First-principles data

Task: estimate the r²SCAN result for C14 Laves phase BaMg₂.
Answer: a-axis length 6.675 Å and c lattice constant 10.558 Å
When it is measured, a = 6.649, c = 10.676 Å (MgZn2 type (C14)).

Q: What does r2SCAN+rVV10 give for CaTiO₃ in its perovskite form ((001) film at +1% biaxial strain, space group P1, pseudocubic axes a ≤ b) (remark: not checked against measurements)?
A: The cell length a is 3.847 Å, the b-axis lattice constant is 3.847 Å, the c lattice parameter is 3.787 Å, the V/f.u. is 56.04 Å³, the average bond angle at the anions bridging octahedra is 154.4 ° and the maximum angular distortion of the unit cell from 90° is 1.0 °.

Task: estimate the r2SCAN+rVV10 result for rock-salt ZnO doped with 33.3 at.% Cd (cation basis) (stress-free, one quasi-random Zn32Cd16O48 cell) (remark: not checked against measurements).
Answer: a-axis lattice parameter 4.417 Å

Task: estimate the r2SCAN+rVV10 result for anatase TiO2 with 2 Ga for Ti and 1 O vacancy in 16 formula units (lowest arrangement found, stress-free, space group P2/m, the ideal anatase cell's axes a ≤ b) (remark: not checked against measurements; its symmetry isn't settled).
Answer: cell length a 3.734 Å, b-axis lattice constant 3.809 Å, c lattice parameter 9.708 Å, V/f.u. 34.52 Å³ and maximum angular distortion of the unit cell from 90° 0.5 °

Task: estimate the PBEsol result for wurtzite Al0.67Sc0.33N with In on 12.5% of the cation sites (stress-free, one quasi-random Al26Sc16In6N48 cell) (remark: not checked against measurements).
Answer: a-axis lattice parameter 3.313 Å and c-axis lattice constant 5.089 Å

Q: What does LDA give for polar orthorhombic (Pca21) Hf₀.₅Zr₀.₅O₂ with Ge on 18.8% of the cation sites (stress-free, one quasi-random Hf13Zr13Ge6O64 cell) (remark: not checked against measurements; the polar phase is strongly distorted)?
A: The a-axis lattice parameter is 5.233 Å, the b lattice parameter is 4.930 Å and the c-axis lattice constant is 4.986 Å.

Q: What does r2SCAN+rVV10 give for the 180° DW on (11-20) in wurtzite-type Al₀.₈₇₅Sc₀.₁₂₅N (the armchair inversion boundary, one random arrangement of 240 sites)?
A: The single-domain lattice constant a is 3.160 Å and the c-axis length of the single-domain crystal is 4.998 Å.

Q: What does LDA give for lanthanum-doped zinc blende GaN, 33.3 at.% on the cation sublattice (stress-free, one quasi-random Ga32La16N48 cell) (remark: not checked against measurements)?
A: The a-axis lattice parameter is 4.773 Å.

Q: What does LDA give for a rutile TiO₂ supercell (8 formula units) containing 1 oxygen vacancy and 1 Mg substituting for Ti (lowest arrangement found, (101) film clamped to the lattice of MoO2, space group P1, the ideal rutile cell's axes) (remark: not checked against measurements; for one orientation of the dopants)?
A: The cell length a is 4.578 Å, the b-axis lattice constant is 4.815 Å, the c lattice parameter is 2.920 Å, the V/f.u. is 32.12 Å³ and the maximum angular distortion of the unit cell from 90° is 2.7 °.

Task: estimate the LDA result for a rutile TiO₂ supercell (12 formula units) containing 1 oxygen vacancy and 2 La substituting for Ti (lowest arrangement found, stress-free, space group P1, the ideal rutile cell's axes a ≤ b) (remark: not checked against measurements; the rutile cell is probably only metastable; the rutile cell is partly reconstructed; the rutile cell can't hold a distortion that may lower it).
Answer: cell length a 4.438 Å, b-axis lattice constant 4.670 Å, c lattice parameter 3.189 Å, V/f.u. 32.87 Å³ and maximum angular distortion of the unit cell from 90° 4.9 °

Q: What does r²SCAN give for sphalerite-structure GaN:(Zn,Ti) with 25 at.% Zn and 25 at.% Ti relative to all cations (stress-free, one quasi-random Ga24Zn12Ti12N48 cell) (remark: not checked against measurements)?
A: The a-axis lattice parameter is 4.545 Å.

Task: estimate the HSE06 result for polar orthorhombic (Pca21) HfO₂ with Ce on 9.38% of the cation sites (stress-free, one quasi-random Hf29Ce3O64 cell) (remark: not checked against measurements).
Answer: a-axis lattice parameter 5.275 Å, b lattice parameter 5.072 Å and c-axis lattice constant 5.103 Å

Task: estimate the r2SCAN+rVV10 result for rock-salt AlN doped with 4.17 at.% B (cation basis) (stress-free, one quasi-random Al46B2N48 cell) (remark: not checked against measurements).
Answer: a-axis lattice parameter 4.038 Å

Q: What does r2SCAN+rVV10 give for bismuth-doped ZrO₂ in the polar Pca2_1 phase, Bi on 18.8% of cation sites with compensating V_O on 4.69% of O sites (stress-free, one quasi-random Zr26Bi6O61 cell) (remark: not checked against measurements; a more distorted form of the stress-free polar phase is lower)?
A: The a-axis lattice parameter is 5.363 Å, the b lattice parameter is 5.135 Å and the c-axis lattice constant is 5.161 Å.

Q: What does r2SCAN+rVV10 give for polar orthorhombic Hf₀.₅Zr₀.₅O₂ (Pca2₁) with N on 9.38% of anion sites, charge-compensated by vacancies on 4.69% of O sites (stress-free, one quasi-random Hf16Zr16O55N6 cell) (remark: not checked against measurements; a more distorted form of the stress-free polar phase is lower)?
A: The a-axis lattice parameter is 5.215 Å, the b lattice parameter is 5.076 Å and the c-axis lattice constant is 5.082 Å.

Task: estimate the r2SCAN+rVV10 result for wurtzite Al0.67Sc0.33N with Mg on 8.33% of the cation sites and O on 8.33% of the anion sites (stress-free, one quasi-random Al28Sc16Mg4N44O4 cell) (remark: not checked against measurements).
Answer: a-axis lattice parameter 3.292 Å and c-axis lattice constant 4.944 Å